Calculations on a Pb dopant on an Al site in D03 Cu<sub>3</sub>Al (1-in-8 replacement) with PET-OMat-S (machine-learned potential) yield a substitution energy of 2.11 eV.
Calculations on Sc5Co4Cu (P4/mmm) with SevenNet-l3i5 (machine-learned potential) yield a lowest optical phonon at the zone centre (negative if imaginary) of 43.91 cm⁻¹.
Calculations on neutral H at an interstitial site in ScPdZn<sub>4</sub> (F-43m) (cell size N<sub>atoms</sub> = 24) with MVS yield a density of states within about 0.4 eV of the Fermi level of 0.533 states/eV per atom.
Calculations on Ca<sub>2</sub>Pd<sub>3</sub>GaGe<sub>4</sub> (P-4m2) with r2SCAN yield a density of states within about 0.4 eV of the Fermi level of 0.365 states/eV per atom.